Calculations on an O atom (of a hydroxyl; neighbours Ga at 1.91 Å (which has 4 O), In at 2.29 Å (6 O), In at 2.33 Å (6 O); H at 0.991 Å; 0.99 Å from the defect) at interstitial H (charge +1; as a hydroxyl; nearest metals Ga at 2.4 Å, Ga at 2.5 Å, In at 2.5 Å, Ga at 2.6 Å and In at 2.8 Å) in amorphous oxide of In and Ga in the atomic ratio 1:2 (1 eV broadening, energy scale calibrated to ZnO's measured peak) with r2SCAN with half a core hole (remark: such values missed their lab check; a learned potential made the glass) yield an O K-edge XANES onset energy at σ = 0.25 Mb of 533.93 eV, an O K-edge XAS intensity-weighted average energy (IWAE, 528–548 eV) of 540.49 eV, an O K-edge NEXAFS peak position (1st of 2) of 535.6 eV and an energy of the 2nd of 2 maxima in the oxygen K-edge X-ray absorption spectrum of 539.8 eV.

Calculations on an O atom (neighbours Zn at 1.95 Å (which has 4 O), Zn at 2.05 Å (5 O), In at 2.14 Å (4 O), In at 2.27 Å (6 O); 1.93 Å from the defect) at an O vacancy (charge +2; the missing O was bonded to 1 In and 3 Zn; nearest metals Zn at 2.3 Å, In at 2.3 Å, Zn at 2.6 Å, Zn at 2.7 Å and Zn at 2.7 Å) in amorphous In-Zn oxide (In:Zn = 1:3) (1 eV broadening, energy scale calibrated to ZnO's measured peak) with LAK with a full core hole on r2SCAN geometries (remark: such values missed their lab check; a learned potential made the glass) yield an O K-edge XANES onset energy at σ = 0.25 Mb of 531.47 eV, an O K-edge XAS intensity-weighted average energy (IWAE, 528–548 eV) of 538.37 eV, an O K-edge NEXAFS peak position (1st of 3) of 534.6 eV, an energy of the 2nd of 3 maxima in the oxygen K-edge X-ray absorption spectrum of 541.1 eV and an energy position of peak 3 of 3 in the O K-edge absorption spectrum of 545.0 eV.

Calculations on an O atom (neighbours Ga at 1.88 Å (which has 4 O), Zn at 2.07 Å (4 O), Zn at 2.10 Å (4 O), In at 2.17 Å (6 O)) in amorphous indium gallium zinc oxide with an atomic ratio of In:Ga:Zn = 2:1:3 (defect-free, quenched sample 2, 1 eV broadening, energy scale calibrated to ZnO's measured peak) with r2SCAN with half a core hole (remark: such values missed their lab check; a learned potential made the glass) yield an O K-edge XANES onset energy at σ = 0.25 Mb of 532.26 eV, an O K-edge XAS intensity-weighted average energy (IWAE, 528–548 eV) of 538.78 eV, an O K-edge NEXAFS peak position (1st of 3) of 535.3 eV, an energy of the 2nd of 3 maxima in the oxygen K-edge X-ray absorption spectrum of 537.5 eV and an energy position of peak 3 of 3 in the O K-edge absorption spectrum of 545.8 eV.

Calculations on an O atom (of a hydroxyl; neighbours Ga at 1.90 Å (which has 4 O), Ga at 2.04 Å (5 O); H at 0.982 Å; 0.98 Å from the defect) at interstitial H (charge +1; as a hydroxyl; nearest metals Ga at 2.3 Å, Ga at 2.4 Å, Ga at 2.6 Å, Zn at 2.6 Å and Ga at 3.1 Å) in amorphous oxide of Ga and Zn in the atomic ratio 5:1 (1 eV broadening, energy scale calibrated to ZnO's measured peak) with r2SCAN with half a core hole (remark: such values missed their lab check; a learned potential made the glass) yield an O K-edge XANES onset energy at σ = 0.25 Mb of 534.28 eV, an O K-edge XAS intensity-weighted average energy (IWAE, 528–548 eV) of 540.39 eV, an O K-edge NEXAFS peak position (1st of 3) of 537.8 eV, an energy of the 2nd of 3 maxima in the oxygen K-edge X-ray absorption spectrum of 542.5 eV and an energy position of peak 3 of 3 in the O K-edge absorption spectrum of 545.6 eV.

Calculations on an O atom (neighbours Ga at 1.84 Å (which has 4 O), Ga at 1.85 Å (4 O), Zn at 1.98 Å (4 O)) in amorphous indium gallium zinc oxide with an atomic ratio of In:Ga:Zn = 2:1:2 (defect-free, quenched sample 7, 1 eV broadening, energy scale calibrated to ZnO's measured peak) with r2SCAN with half a core hole (remark: such values missed their lab check; a learned potential made the glass) yield an O K-edge XANES onset energy at σ = 0.25 Mb of 532.78 eV, an O K-edge XAS intensity-weighted average energy (IWAE, 528–548 eV) of 539.09 eV, an O K-edge NEXAFS peak position (1st of 2) of 536.1 eV and an energy of the 2nd of 2 maxima in the oxygen K-edge X-ray absorption spectrum of 538.7 eV.

Calculations on an O atom (neighbours Ga at 1.81 Å (which has 4 O), Zn at 2.04 Å (5 O), In at 2.11 Å (6 O)) in amorphous indium gallium zinc oxide with an atomic ratio of In:Ga:Zn = 1:2:1 (defect-free, quenched sample 7, 1 eV broadening, energy scale calibrated to ZnO's measured peak) with r2SCAN with half a core hole (remark: such values missed their lab check; a learned potential made the glass) yield an O K-edge XANES onset energy at σ = 0.25 Mb of 531.66 eV, an O K-edge XAS intensity-weighted average energy (IWAE, 528–548 eV) of 538.48 eV, an O K-edge NEXAFS peak position (1st of 3) of 533.9 eV, an energy of the 2nd of 3 maxima in the oxygen K-edge X-ray absorption spectrum of 536.1 eV and an energy position of peak 3 of 3 in the O K-edge absorption spectrum of 538.6 eV.

With r2SCAN with half a core hole, we obtain for an O atom (neighbours Zn at 1.94 Å (which has 4 O), Ga at 1.95 Å (5 O), In at 2.15 Å (6 O), In at 2.24 Å (6 O)) in melt-quenched amorphous InGaZnO₄ (quench rate 270 K/ps) (defect-free, quenched sample 3, 1 eV broadening, energy scale calibrated to ZnO's measured peak) (remark: such values missed their lab check; a learned potential made the glass) an O K-edge XANES onset energy at σ = 0.25 Mb of 531.99 eV, an O K-edge XAS intensity-weighted average energy (IWAE, 528–548 eV) of 538.72 eV, an O K-edge NEXAFS peak position (1st of 3) of 533.9 eV, an energy of the 2nd of 3 maxima in the oxygen K-edge X-ray absorption spectrum of 536.3 eV and an energy position of peak 3 of 3 in the O K-edge absorption spectrum of 540.0 eV.

Calculations on an O atom (neighbours In at 2.07 Å (which has 5 O), In at 2.13 Å (5 O), In at 2.15 Å (6 O)) in amorphous oxide of In and Zn in the atomic ratio 2:1 (defect-free, quenched sample 3, 1 eV broadening, energy scale calibrated to ZnO's measured peak) with r2SCAN with half a core hole (remark: such values missed their lab check; a learned potential made the glass) yield an O K-edge XANES onset energy at σ = 0.25 Mb of 531.15 eV, an O K-edge XAS intensity-weighted average energy (IWAE, 528–548 eV) of 538.44 eV, an O K-edge NEXAFS peak position (1st of 3) of 533.2 eV, an energy of the 2nd of 3 maxima in the oxygen K-edge X-ray absorption spectrum of 538.2 eV and an energy position of peak 3 of 3 in the O K-edge absorption spectrum of 546.8 eV.